Calculated properties

harmonic transition-state theory on optB88-vdW//rev-vdW-DF2 run on Mo(N(CH3)2)3* → Mo(N(CH3)2)2* + N(CH3)2* on the Si-terminated Mo5Si3(110) surface (remark: the same calculation in rev-vdW-DF2 missed its lab check on barriers) finished: log10(kf/s⁻¹) at 200 °C = 12.0, log10(kf/s⁻¹) at 300 °C = 12.1, log10(kf/s⁻¹) at 400 °C = 12.1, base-10 logarithm of the per-site reverse rate constant in s⁻¹ at 300 °C and unit coverages = 0.8
DFT-r2SCAN run on amorphous indium-gallium oxide (3:1 In:Ga), In atom (bonded to 6 O; 3.27 Å from the defect) at interstitial H (charge -1; as H on metal; nearest metals In at 1.9 Å, In at 2.0 Å, Ga at 2.7 Å, In at 3.2 Å and In at 3.2 Å) (remark: such values missed their lab check, which had only other elements; a learned potential made the glass; usually not the lowest form at this charge; includes a lasting rearrangement of the glass; the sign means little, as η is near 1) finished: ¹¹⁵In quadrupolar coupling constant C_Q = -281 MHz, quadrupolar asymmetry parameter ηQ = 0.94
PBEsol ΔSCF on r2SCAN geometries run on zincblende GaAs (F-43m), complex formed by a Zn-for-Ga substitution and an As-on-Ga antisite, charge -1, atom: Zn with 4 As at 2.43 to 2.46 Å, part of the defect (remark: such values missed their lab check, which had only other elements; one k-point can split like atoms by about 0.3 eV) finished: Zn 2p binding energy minus that of zinc substituting for gallium in charge state -1 = 0.08 eV
r2SCAN+rVV10 run on Pt monomer at an A step (square microfacet) on Ti(0001) (remark: this method missed its lab check on metal adatoms) finished: step-foot adsorption energy, E_ads = E(slab+atom) − E(slab) − E(atom) = -8.126 eV
PBE0-D3(BJ)/SMD//B3LYP-D4 with no outer waters run on conversion of aqueous [Cr(CH3N5)(OH)(H2O)4]²⁺ to [Cr(CH3N5)2(OH)2(H2O)2]⁺ by uptake of CH2N5⁻ and loss of H2O, ligand, in any protonation state: 5-aminotetrazolate (remark: the same calculation in ωB97M-V/SMD missed its lab check; the method's mean absolute error on like measurements is 10.0 log units) finished: log10 of the complex formation constant at 25 °C = 10.7
RPBE run on bismuth at the Σ9 (114)[1-10] symmetric tilt grain boundary in bcc molybdenum, solute coverage of one atom per 0.84 nm² (remark: only its sign in r2SCAN was checked against measurements) finished: change in ideal work of separation per segregant atom, Rice-Wang thermodynamic model, segregant remaining at its as-fractured site (negative if embrittling) = -1.90 eV
DFT-HSE06 run on wurtzite AlN (P63mc), Si on Al's site next to a vacancy of N, net spin 0 μB at charge +2 and 1 μB at charge +1 (remark: the pair isn't bound at some charges; such values missed their lab check) finished: PL FWHM (0 K, electron capture, initial charge +2) = 0.52 eV, emission FWHM at 0 K for hole capture in charge state +1 = 0.51 eV
PBEsol ΔSCF on r2SCAN+rVV10 geometries run on a-SiO2 (4.1 F/nm²), surface Si atom (bonded to 4 O, and to O of the adsorbate; 1.3 Å below the adsorbate-free surface's top heavy atom) beside intact adsorbed Hf(OMe)4, coverage 0.69 × 10¹⁴ cm⁻² (remark: its lab check passed, but had no case like this; one small patch, and a learned potential made the glass; the surface is metastable, as it has a lower form; at best metastable, as a reacted form is lower) finished: binding energy Eb of the silicon 2p3/2 level with respect to the vacuum level of the surface without adsorbates (calibrated to one measured line) = 109.22 eV, Si 2p3/2 binding energy shift relative to the substrate peak = -0.03 eV
DFT-HSE06 run on zircon (ZrSiO4), Na-for-Zr substitution, each chemical potential set to the energy per atom of the pure element (remark: a hybrid suits this metal reservoir poorly; not checked against measurements) finished: defect formation energy with EF halfway between the VBM and CBM = 8.45 eV, ground-state defect charge for EF − EV = Eg/2 = -3 e, ΔEf(q = +1) with the Fermi energy at the VBM = 13.03 eV, ΔEf(q = -1) with the Fermi energy at the VBM = 15.05 eV, ΔEf(q = -3) with the Fermi energy at the VBM = 18.14 eV
PBEsol on HSE06 geometries run on HfZrO4 (Pc), Ga on Hf's site next to a vacancy of O, polar orthorhombic phase, Hf and Zr in alternate (001) planes, charge -2, spin 1/2, on the O site with 2 Hf and 1 Zr at a mean 2.11 Å, about C1 symmetry, nucleus: Zr with 7 O at 2.04 to 2.25 Å, 3.52 Å from the atom with the most spin finished: Voronoi spin population of the atom = 0.019 electrons
LAK on r2SCAN geometries run on a-Ga2O3, O atom (neighbours Ga at 1.77 Å (which has 4 O), Ga at 1.78 Å (4 O); 1.89 Å from the defect) at an O vacancy (charge +2; the missing O was bonded to 3 Ga; nearest metals Ga at 2.4 Å, Ga at 2.7 Å, Ga at 2.8 Å, Ga at 3.0 Å and Ga at 3.0 Å) (remark: such values missed their lab check; a learned potential made the glass) finished: NQCC C_Q for ¹⁷O = -5.34 MHz, quadrupolar asymmetry parameter ηQ = 0.46
HSE06-D3(BJ)//r2SCAN+rVV10 run on bare amorphous Al2O3, ligand transfer O* + CF4 → O-CF3* + F*, which hands F to a top Al atom (originally bonded to 3 O), 1.11 nm² cell (remark: not checked against measurements; one patch of a glass that a learned potential made) finished: adsorption energy E_ads prior to reaction, with negative values for exothermic adsorption = -0.21 eV, ΔE_rxn (separated reactants → product) = -2.33 eV
DD-PBE0 on HSE06 geometries run on wurtzite GaN, complex formed by a F interstitial defect and a Mn-for-Ga substitution, charge 0, spin 3/2, about Cs symmetry, nucleus: Ga with 4 N at 1.93 to 1.94 Å, 3.26 Å from the atom with the most spin, mean of 2 alike finished: e²qQ/h for ⁶⁹Ga = 4.46 MHz, Voronoi spin population of the atom = 0.009 electrons
HISS run on a-In-W-O (In:W = 5:1) containing an H_i defect, number of atoms: 165, sample index: 2 (remark: a learned potential made the glass; not checked against measurements) finished: (+1/-1) CTL below the CBM (minimum-energy site for each charge, hydridic H only at -1) = -0.36 eV, Ec − E(+1/-1), lowest-energy site for each charge state = -0.04 eV
PBEsol on r2SCAN geometries run on Ta5N6 (P63/mcm), Zr interstitial defect (remark: not checked against measurements; it pushes an atom of Ta off its site) finished: solution energy of Zr relative to bulk Zr = -0.30 eV
LC-ωPBE-D3(BJ)/SMD//B3LYP-D4 run on formation of GeH4 and GeF3(OH) from HF and GeF2(OH)(GeH3) in aqueous solution, in pure water, 1 M undissociated molecules, continuum solvation only (remark: checked against only a few measurements; the continuum hydrates HF too weakly) finished: reaction Gibbs energy ΔrG at 25 °C = 9.7 kJ/mol